DFT results

TiOs2Ge (Fm-3m, cubic) by DFT (r2SCAN) => crystal density 14.77 g/cm3, energy above the convex hull of competing phases 3 meV/atom, E_coh per atom 6.63 eV per atom, DOS at the Fermi level 0.01 per eV per atom